DFT results

According to LDA, the magnesium nickel phosphide MgNi$_2$P$_2$ (space group I4/mmm, tetragonal) has a volume of 12.8 Å³ per atom.
According to WC, the strontium iron gold phosphide Sr$_2$FeAuP$_2$ (space group P$\bar{6}$m2, hexagonal) (remark: not the ground state) has a theoretical band gap of 0.00 eV.
At the MACE-MPA-0 (machine-learned potential) level, the lithium tantalum niobium oxide Li$_2$TaNbO$_6$ (space group Imm2, orthorhombic) shows a lowest optical phonon at the zone centre (negative if imaginary) of -124.5 cm⁻¹.
According to optB86b-vdW, SbO2At (space group Cmcm) (+2% biaxial strain in the (001) plane, other dimensions held) (remark: doubtful) has a density of states within about 0.2 eV of the Fermi level of 0.435 states/eV per atom.
According to PET-OMat-S+D3(BJ) (machine-learned potential), the yttrium scandium indium nitride YScIn$_2$N$_4$ (space group P2/m, monoclinic) (biaxially strained by -1.2% in the (001) plane) has a volume of 12.5 Å³ per atom.
According to HSE06, intermetallic VIr$_2$Zn (space group P4/mmm, tetragonal) (biaxially strained by -2% in the (001) plane) has a theoretical band gap of 0.00 eV.
At the HSE06 level, Cu2InAlSe3S (space group P1) shows a formation energy of -0.73 eV per atom.
According to r2SCAN, CoCu2Sn2 (space group P-6m2) has a formation energy of 0.03 eV per atom.